DFT results

r²SCAN+rVV10 predicts that Se substituting for S (site 5 of 5) in Cd4Zn4S5Te3 (P3m1) (1 in 15) has a substitution energy of 0.08 eV. HSE12s predicts that a (311)-oriented bcc chromium surface (5.5 Å thick layer) has a N(E) within ~0.2 eV of E_F of 0.630 states/eV per atom. HSE06 predicts that Y3La3P2As4 (C2) has a calculated energy gap of 0.00 eV. PBEsol predicts that substitutional Al on the In site (site 2 of 2) in In4AgAu15 (P4/mmm) (substituted fraction x = 1/8) has a unit-cell parameter a of 4.149 Å, a c of 20.41 Å, an average bond length at the dopant site (12 nearest neighbors) of 2.873 Å and a ΔV_atom/V_atom of -0.776 %. PBEsol gives a (10-11)-oriented Ni6MgGe6 surface (P6/mmm) (7.6 Å thick layer) a vacuum work function of 4.75 eV. PBEsol predicts that a neutral P interstitial in tungsten diphosphide (C2/m) (36-atom supercell, W-rich conditions) has a formation energy of 4.89 eV. r2SCAN gives W3MoSi4Ge4 (Immm) a heat of formation of -0.11 eV per atom. r²SCAN+rVV10 predicts that Ni2TiTe3 (P21/m) has a unit-cell parameter a of 7.334 Å, a b lattice parameter of 3.793 Å and a c of 10.13 Å. PBEsol predicts that a (11-20)-oriented Ga4HgAs4S surface (R3m) (4.0 Å thick layer) (remark: doubtful: the cells may differ in a second way, such as a distortion that only some of them made, so their differences needn't come from the stated change) has a surface energy γ of 0.45 J m-2. HISS predicts that a (11-20)-oriented MnTlSbI6 surface (P312) (15.0 Å thick layer) has a VBM depth below vacuum of 6.87 eV. HISS gives a (100)-oriented ZrScTe surface (P4/nmm) (12.2 Å thick layer) a calculated energy gap of 0.00 eV. r2SCAN gives a (110)-oriented Pd2ScY surface (Fm-3m) (7.1 Å thick layer) an average nearest-neighbor distance of 2.839 Å, a film thickness measured between the outermost atomic centers of 5.007 Å and a closest atom–atom distance of 2.751 Å. r2SCAN gives Cu3Ir (R-3m) (remark: doubtful) an average electron speed at the Fermi level of 4.908 10⁵ m/s. TASK predicts that a neutral Fe interstitial in FeNa2Se2 (Ibam) (supercell of 30 atoms) (remark: not the ground state) has a total spin moment per cell of 26 μB and a largest single-site spin moment (m_max) of 3.485 μB. PBEsol gives the (100) surface of Na2CdGeO4 (I-4) (12.8 Å film) a surface energy γ of 0.91 J m-2. PBEsol gives a (110)-oriented MnP-type iridium monosilicide surface (7.0 Å thick layer) a N(E) within ~0.2 eV of E_F of 0.483 states/eV per atom. r2SCAN predicts that a (100)-oriented tantalum diboride surface (I41/amd) (7.9 Å thick layer) has a N(E) within ~0.2 eV of E_F of 0.244 states/eV per atom. r2SCAN predicts that a neutral Pd monovacancy (10-fold site) in Pd6Ca2Ge3 (P31m) (supercell of 33 atoms) has a N(E) within ~0.4 eV of E_F of 0.462 states/eV per atom. LDA gives AlGaMgO4 (Imma) a heat of formation of -2.82 eV per atom. HSE06 gives the (001) surface of Mg4Co (C2/c) (15.6 Å film) a magnetization M of 0.28 Bohr magnetons per atom. HSEsol predicts that IrLaSbO6 (P312) has a largest single-site spin moment (m_max) of 0.611 μB. PBEsol gives Ag substituting for Pd (next to 2 Ge and 9 Pd) in Pd5Ge (C2/m) (1 in 30) a N(E) within ~0.4 eV of E_F of 0.699 states/eV per atom. OFR2 gives substitutional O on the Cl site (2-fold site) in Tl2MgCl4 (C2/m) (12.5% O doping) a total spin moment per cell of 1 μB and a largest single-site spin moment (m_max) of 0.714 μB. PBEsol gives a neutral Si-on-Pd antisite in Ti2PdSi2 (P4/mbm) (30-atom cell, from the pure elements) a formation energy of 1.64 eV.